Simulation summary

Formula  System  Method  Remark  Segregation energy relative to a substitutional site in bulk Si (negative = favorable segregation) [eV]
As substituting for Si at the Σ9 (221)[1-10] symmetric tilt grain boundary in diamond-cubic Si  substituting for Si 0.3 Å from the boundary plane, charge 0, one solute atom per 1.33 nm²  DFT (r2SCAN)  not checked against measurements; a carrier is delocalized, so it depends on the cell's size  -0.11